Calculated properties

NbPd2 (Immm), (001) facet, outermost layer Pd, subsurface Nb / r2SCAN / vacuum work function: 4.74 eV
Zr3AuIn2 (P4/mmm), (103) surface, ending in Zr3AuIn2 over Zr3AuIn2 / r2SCAN / vacuum work function: 4.14 eV